Calculated properties

Compound & Symmetry & System & Theory & Remark & Result \\
\hline
CuAl3P2Se2 & P-4m2 & +2% biaxial strain in the (001) plane, other dimensions held & PBEsol & - & E$_{strained}$ − E$_{unstrained}$ 8.897 meV per atom; average of the two in-plane principal stresses (tension taken as positive) 3.276 GPa \\
monoclinic Y$_{2}$O$_{3}$ & - & +2.25% [100] uniaxial strain, lateral dimensions fixed & PBEsol & - & E$_{strained}$ − E$_{unstrained}$ 4.122 meV per atom; σ (uniaxial, tension positive) 4.279 GPa \\
rutile SnO2 & P42/mnm & +2.4% uniaxial strain along [100] & PET-OMat-S+D3(BJ) (machine-learned potential) & - & E$_{strained}$ − E$_{unstrained}$ 2.226 meV per atom; σ (uniaxial, tension positive) 2.748 GPa \\
BaLuO$_{6}$I & P312 & (0001) plane strained biaxially by +3%, remaining dimensions unchanged & PBEsol & doubtful: two programs disagree under PBEsol & E$_{strained}$ − E$_{unstrained}$ 22.64 meV per atom \\
Mg3ZnO4 & Cmmm & +2% biaxial strain in the (001) plane & LDA & - & E$_{strained}$ − E$_{unstrained}$ 8.555 meV per atom; average of the two in-plane principal stresses (tension taken as positive) 7.233 GPa \\
Zr$_{3}$AgZn$_{2}$ & P4/mmm & (001) biaxial strain, ε = +1.6% & PET-MAD-S 1.6 (machine-learned potential) & - & E$_{strained}$ − E$_{unstrained}$ 0.685 meV per atom; average of the two in-plane principal stresses (tension taken as positive) 0.297 GPa \\
Mg$_{3}$SSe$_{2}$ & Immm & (001) plane strained biaxially by +2%, remaining dimensions unchanged & PBEsol & - & E$_{strained}$ − E$_{unstrained}$ 7.657 meV per atom; average of the two in-plane principal stresses (tension taken as positive) 3.102 GPa \\
Cu$_{3}$N & Pm$\bar{3}$m & uniaxial [111] strain of +3% & MACE-MPA-0 (machine-learned potential) & - & E$_{strained}$ − E$_{unstrained}$ 2.447 meV per atom; σ (uniaxial, tension positive) 1.962 GPa \\
CrCuTe$_{4}$ & P2/m & (100) biaxial strain, ε = +1.5% & MACE-MPA-0 (machine-learned potential) & - & E$_{strained}$ − E$_{unstrained}$ 2.297 meV per atom; average of the two in-plane principal stresses (tension taken as positive) 0.909 GPa \\
Mg$_{2}$CdZnO$_{4}$ & I$\bar{4}$2m & (001) biaxial strain, ε = +0.8% & r2SCAN+D3(BJ) & - & E$_{strained}$ − E$_{unstrained}$ 0.380 meV per atom; average of the two in-plane principal stresses (tension taken as positive) 0.591 GPa \\
In3Ga2P2Sb3 & R3m & -1% uniaxial strain along [0001] & HSE06 & - & E$_{strained}$ − E$_{unstrained}$ 0.905 meV per atom; σ (uniaxial, tension positive) -1.002 GPa \\
CdHg$_{3}$STe$_{3}$ & Amm2 & (001) plane strained biaxially by +1.6%, remaining dimensions unchanged & Stillinger-Weber (force field) & - & E$_{strained}$ − E$_{unstrained}$ 5.205 meV per atom; average of the two in-plane principal stresses (tension taken as positive) 1.585 GPa \\
SrMg$_{2}$P$_{2}$ & P$\bar{3}$m1 & uniaxial [0001] strain of +2.4% & PBEsol & - & E$_{strained}$ − E$_{unstrained}$ 3.581 meV per atom; σ (uniaxial, tension positive) 2.140 GPa \\
Ga$_{5}$AlN$_{6}$ & Cmmm & (001) plane strained biaxially by +2%, remaining dimensions unchanged & MS-B86bl & - & E$_{strained}$ − E$_{unstrained}$ 11.63 meV per atom; average of the two in-plane principal stresses (tension taken as positive) 9.014 GPa \\
berndtite (SnS$_{2}$) & P$\bar{3}$m1 & (10$\bar{1}$0) plane strained biaxially by +1.6%, remaining dimensions unchanged & rVV10 & - & E$_{strained}$ − E$_{unstrained}$ 3.204 meV per atom; average of the two in-plane principal stresses (tension taken as positive) 1.296 GPa \\
Mg$_{3}$BN$_{3}$ & P4/mmm & (001) plane strained biaxially by +1.6%, remaining dimensions unchanged & r2SCAN & - & E$_{strained}$ − E$_{unstrained}$ 4.777 meV per atom; average of the two in-plane principal stresses (tension taken as positive) 4.621 GPa \\
Ba$_{3}$Sn$_{2}$O$_{7}$ & Cmmm & (001) biaxial strain, ε = +2% & MACE-MPA-0+D3(BJ) (machine-learned potential) & - & E$_{strained}$ − E$_{unstrained}$ 5.897 meV per atom; average of the two in-plane principal stresses (tension taken as positive) 2.704 GPa \\
γ-Si$_{3}$N$_{4}$ & Fd$\bar{3}$m & (111) biaxial strain, ε = +3% & r2SCAN & - & E$_{strained}$ − E$_{unstrained}$ 37.34 meV per atom; average of the two in-plane principal stresses (tension taken as positive) 22.74 GPa \\
bixbyite In2O3 & Ia-3 & -1.5% biaxial strain in the (111) plane & PBEsol & - & E$_{strained}$ − E$_{unstrained}$ 4.558 meV per atom; average of the two in-plane principal stresses (tension taken as positive) -3.742 GPa \\
ordered Mg$_{0.5}$Zn$_{0.5}$O & P4/mmm & uniaxial [110] strain of +3% & optB88-vdW & - & E$_{strained}$ − E$_{unstrained}$ 5.721 meV per atom; σ (uniaxial, tension positive) 6.041 GPa \\
beta-BeO & - & +4.5% [100] uniaxial strain, lateral dimensions fixed & PBEsol & - & E$_{strained}$ − E$_{unstrained}$ 14.51 meV per atom; σ (uniaxial, tension positive) 14.20 GPa \\
In$_{2}$Al$_{3}$P$_{4}$Sb & R3m & (11$\bar{2}$0) biaxial strain, ε = +2% & LDA & - & E$_{strained}$ − E$_{unstrained}$ 8.276 meV per atom; average of the two in-plane principal stresses (tension taken as positive) 2.805 GPa \\
Cd4SSeTe2 & R3m, rhombohedral & -1% biaxial strain in the (0001) plane & r2SCAN & - & E$_{strained}$ − E$_{unstrained}$ 1.540 meV per atom; average of the two in-plane principal stresses (tension taken as positive) -0.802 GPa \\
ordered Ga$_{0.25}$Al$_{0.75}$N & R$\bar{3}$m & (0001) plane strained biaxially by -3%, remaining dimensions unchanged & TM & - & E$_{strained}$ − E$_{unstrained}$ 36.91 meV per atom; average of the two in-plane principal stresses (tension taken as positive) -24.28 GPa \\